Calculated properties

Within r2SCAN+rVV10, the etch step (*Si)2(*SiF)SnF + F2(g) → (*Si)2SnF2 + *SiF2 (F2 breaking the Sn-Si dimer bond; Sn in place of the reacting Si atom) on fluorine-passivated Si(100)-2×1 surface with one fluorine atom on each dimer atom (1.18 nm² cell) (remark: its k-points omit Γ, so the gap may be too wide) is found to have a calculated band gap of the thin slab before the reaction step, including surface states of 1.40 eV and a calculated gap between the highest occupied and lowest unoccupied levels of the thin slab, surface states included, after the step and loss of any gaseous product of 1.40 eV. The reaction Ga-O-H* + TiCl4 → Ga-O-TiCl3* + HCl (next cycle's ligand exchange; following O-H* + GaMe3 → O-GaMe2* + CH4 and then O-GaMe2* + H2O → O-GaMe(OH)* + CH4 and then O-GaMe(OH)* + H2O → O-Ga(OH)2* + CH4; the grafted Ga is bonded to one O and one OH of the surface) on α-cristobalite SiO2(101) with 4.9 single silanols per nm² (1.63 nm² cell) was studied in HSE06-D3(BJ)//r2SCAN+rVV10 (remark: the starting surface has a lower form), where its calculated thin-slab band gap including surface states before the reaction equals 7.14 eV, its E_HOMO (slab, vs. vacuum, before reaction) equals -8.66 eV, its E_LUMO of the slab vs. vacuum (before the step) equals -1.53 eV, its calculated thin-slab band gap including surface states at the transition state equals 4.13 eV, its calculated electronic gap of the thin slab model with its surface states following the reaction and release of any volatile product equals 5.40 eV and its energy of the slab's highest occupied state with respect to vacuum after reaction and desorption of any gaseous byproduct equals -9.19 eV.